Calculated properties

| Crystal | System | Method | Remark | Final-state energy minus the summed energies of the separate neutral passivated site and gas-phase HCl molecule [eV] |
|---|---|---|---|---|
| a Si dangling bond (backed by three O) near the interface of SiO2 on the polar faces of 4H-SiC | 4.6 Å into the amorphous SiO2 from interface 1, the Si face, (0001), of 4H-SiC against SiO2, total charge 0, reaction: Si-H + HCl → Si-Cl + H2 | HISS | one path at one site in one model; an end point may not be fully relaxed; the products have a lower arrangement; not checked against measurements | -0.31 |